α-Al2O3(0001) hydroxylated to 15.3 bridge-bonded OH per nm², ordered monolayer of the aminosilane C10H16F9NSi (O-H* + R-SiMe2(NMe2) → O-SiMe2R* + HNMe2, R = 1H,1H,2H,2H-perfluorohexyl), 2.04 molecules per square nanometre, with 2 in the computational cell by rev-vdW-DF2 (remark: this kind of calculation missed its lab check; such changes were mostly too negative) => surface-dipole contribution to the work function change on coating (vacuum-level step, no band bending) 0.99 eV
monoclinic HfO2, scandium–sulfur defect pair (ScHf–SO), charge 0, spin 1/2, on the O site with 3 Hf at a mean 2.08 Å, about C1 symmetry, nucleus: Sc with 6 O at 2.06 to 2.39 Å and 1 S at 2.41 Å, part of the defect, 2.41 Å from the atom with the most spin by HSE06 (remark: transition-metal guests' couplings missed their lab check; this charge is never the stable one) => isotropic ⁴⁵Sc hyperfine coupling constant A_iso 11.3 MHz, axial anisotropic part b of the scandium-45 hyperfine tensor (A∥ = a + 2b) 4.83 MHz
Si–N bond cleavage in the silicon nitride cluster model Si(NHSiH3)2F-NHSiH3 by HF with H3PO4 in aqueous solution, 3 additional explicit water molecules, 1 M preassociated etchant, associative pathway by r2SCAN-D4/SMD//B3LYP-D4 (remark: this method missed its lab check; in ωB97M-V/SMD it lies below a neighboring minimum, so is no barrier from that side) => Gibbs free energy of the fourth transition state (2 H transfers) relative to the separated reactants at 25 °C -27.5 kJ mol⁻¹
bixbyite In2O3, zinc–aluminum defect pair (ZnIn–AlIn), charge 0, spin 1/2, on the In site with 6 O at a mean 2.18 Å and the In site with 6 O at a mean 2.19 Å, about C1 symmetry, nucleus: In with 6 O at 2.13 to 2.27 Å, 4.89 Å from the atom with the most spin by PBEsol on HSE06 geometries (remark: a lower, rearranged state exists) => ∫(ρ↑ − ρ↓) dV over the atom's Voronoi cell 0.001 electrons
rutile SnO2, zinc–niobium defect pair (ZnSn–NbSn), charge 0, spin 1/2, about Cs symmetry, nucleus: Sn with 6 O at 2.00 to 2.17 Å, 2.17 Å from the atom with the most spin by r2SCAN on HSE06 geometries (remark: the isotropic part lacks core polarization) => a_iso(¹¹⁹Sn) 125 MHz, anisotropic part (A∥ − a)/2 of the ¹¹⁹Sn hyperfine interaction 6.00 MHz
Hf on Ti's site in amorphous TiSi, mean over sites by RPBE on r2SCAN geometries (remark: not checked against measurements; a learned potential made the glass) => E_f of the substitutional defect relative to bulk Hf and bulk Ti 0.05 eV
glassy TiSi2O6, reaction Si-O + H2O → Si-OH + H-O of one molecule with one Si-O bond, single typical site: bond length 1.61 Å, Si under attack with 4 O neighbors, departing O with 2 Si neighbors and a bond angle of 155° by PBE0-D3(BJ) on r2SCAN+rVV10 geometries (remark: the same calculation in r2SCAN+rVV10 missed its lab check on reaction energies; a learned potential made the glass; other bonds change too; the search is unsure in glasses with a metal) => overall reaction energy from the free gas molecule and guest-free glass to the product (negative if downhill) -0.08 eV
Mo3Si (Pm-3n), Cr3Si prototype, fully relaxed shear in the (011)[100] slip system by r2SCAN => length of the most stretched Mo–Si bond at 17.5% shear strain 2.899 Å, length of the most stretched Mo–Si bond at 21% shear strain 2.939 Å, length of the most stretched Mo–Si bond at 24.5% shear strain 2.978 Å
tin diffusion along the CSL heterointerface of Cu(111) and N-terminated TaN(0001) in the WC structure, near-coincidence 4:3 cell, rotated through 30°, TaN layer under -0.6% and -0.6% in-plane strain by RPBE (remark: the same calculation in r2SCAN missed its lab check; an idealized interface) => relative energy of substitutional Sn, referenced to the most stable Sn state there 0.09 eV, ΔE(Sn_Cu–V_Cu) vs. the lowest-energy Sn configuration there 0.00 eV
the aqueous cleavage of the Ge-Si bond of GeH3-SiH3 (a cluster model of SiGe) by NH2O⁻, 3 further explicit waters, etchant at 1 mol/L, direct path with no adduct by ωB97M-V/SMD//B3LYP-D4 (remark: this method missed its lab check; ωB97M-V's barriers for Ge and SiGe are far above those from measured etch rates) => gas-phase electronic energy term in the Gibbs free energy barrier ΔG‡ at 25 °C 61.4 kJ mol⁻¹, implicit-solvent correction to the activation free energy at 25 °C 26.2 kJ mol⁻¹, ZPE contribution to ΔG‡ at 25 °C -11.2 kJ mol⁻¹, thermal enthalpy contribution to the Gibbs free energy of activation at 25 °C 3.7 kJ mol⁻¹, ΔG‡ − ΔH‡ at 25 °C (entropic term, −TΔS‡) 39.5 kJ mol⁻¹
the aqueous cleavage of the Si-H bond of Si(SiH3)(OH)2-H (a cluster model of silicon) by water (helped by H3PO4), 3 further explicit waters, etchant at 1 mol/L, associative path by PBE0-D3(BJ)/SMD//B3LYP-D4 (remark: this method missed its lab check; in ωB97M-V/SMD it lies below a neighboring minimum, so is no barrier from that side) => free energy of TS1 (Si–O formation with H transfer) relative to the isolated reactants at 25 °C 77.1 kJ mol⁻¹
surface reaction HCOOH(ad) → CHOH(ad) + O(ad) on ethylbenzene-modified Ru(10-15) (1.8 molecules nm⁻²), 1.69 nm² cell, PhEt: ethylbenzene by harmonic transition-state theory on RPBE//rev-vdW-DF2 (remark: any barrier to entering the layer is left out) => base-10 logarithm of the reaction probability per incident gas molecule at 300 °C, if not blocked by the layer -9.6
β-Ga2O3, lithium–fluorine defect pair (LiGa–FO), charge 0, spin 1/2, on the Ga site with 4 O at a mean 1.84 Å and the O site with 3 Ga at a mean 1.91 Å, about C1 symmetry, nucleus: F with 1 Li at 1.93 Å and 2 Ga at 2.02 to 2.03 Å, part of the defect, 3.01 Å from the atom with the most spin by r2SCAN on HSE06 geometries (remark: in a test radical the isotropic part was over 25% off the all-electron value) => a_iso(¹⁹F) -2.56 MHz, ¹⁹F axial hyperfine parameter (A∥ − a_iso)/2 4.30 MHz
H diffusion along the coincidence interface of Ru(0001) with Ti(0001), commensurate 16:13 supercell, rotated 13.9°, with Ti strained 2.2%/2.2% by RPBE (remark: the same calculation in r2SCAN missed its lab check; an idealized interface; the defect probably lies lower away from the interface) => H interstitial migration barrier along [2-1-10] 0.43 eV, H interstitial migration barrier along [01-10] 0.43 eV
3-layer GaSe slab in the AbbA/BccB/CbbC stacking order, bottom-up stacking notation, uppercase anions by rev-vdW-DF2 (remark: not checked against measurements; sensitive to the choice of valence shells) => per-interface interlayer cohesive energy 15.55 meV Å⁻²
SiH2I2* → SiHI2* + H* on Co/Si-terminated CoSi(100) with 1.3 iPr-amd per nm², 1.56 nm² cell, iPr-amd: N,N'-diisopropylacetamidinate by rev-vdW-DF2 (remark: this method missed its lab check on clean surfaces' barriers) => Ea from the adsorbed reactant 0.20 eV, Ea,app (from the gas-phase reactant) -1.90 eV